Calculated properties

- GeS2 (I-42d): HSE enthalpy of formation -0.38 eV atom⁻¹; vs observed: GeS2 (phase not stated): formation enthalpy -125.4 kJ/mol, or -0.4332 eV/atom (298 K)
- NdZnSbO (No. 129): r²SCAN enthalpy of formation -1.86 eV atom⁻¹